{"compound": "Mn-Rh-Ir compound MnRh2Ir", "space_group": "No. 139", "method": "r2SCAN meta-GGA", "main component Vzz of the EFG tensor at Mn [×10²¹ V/m²]": 0.23, "Mn NQCC (absolute value) [MHz]": 1.80, "highest-frequency Mn NQR line [MHz]": 0.540}
{"compound": "CsAu2F7 (cesium gold fluoride)", "space_group": "No. 15", "method": "r2SCAN meta-GGA", "main component Vzz of the EFG tensor at Au [×10²¹ V/m²]": -24.8, "asymmetry parameter η of the Au EFG tensor": 0.70}
{"compound": "LaIrPF", "space_group": "No. 129", "method": "r2SCAN meta-GGA", "main component Vzz of the EFG tensor at Ir [×10²¹ V/m²]": -10.4, "asymmetry parameter η of the Ir EFG tensor": 0.00}
{"compound": "Nb-Pd-Au compound NbPd4Au", "space_group": "No. 12", "method": "r2SCAN meta-GGA", "main component Vzz of the EFG tensor at Au [×10²¹ V/m²]": 16.2, "asymmetry parameter η of the Au EFG tensor": 0.44}